Computed values

HgF (I4/mmm) by the Wannier-Mott model (on r²SCAN's masses and permittivity) => Wannier-Mott exciton radius 7.2 Å, exciton binding energy in the hydrogenic Wannier model 0.235 eV